DFT results

the gas-phase dissociative ionization e⁻ + GaMe(Me-amd) → Ga(Me-amd) + CH3⁺ + 2 e⁻, Me-amd: N,N'-dimethylacetamidinato | PBE0-D3(BJ)//ωB97X-D3(BJ) (remark: not checked against measurements) | thermodynamic threshold energy at 0 K 11.31 eV
gaseous InCl2(iPr-amd), iPr-amd: N,N'-diisopropylacetamidinato | PBE0-D3(BJ) | total dipole moment 6.58 D | HOMO energy level -6.68 eV | theoretical HOMO–LUMO gap 5.65 eV | zero-point vibrational energy (ZPVE) 647.4 kJ mol⁻¹ | standard molar entropy at 298 K 581 J/(mol K) | harmonic IR peak position of the most intense band 1571 cm⁻¹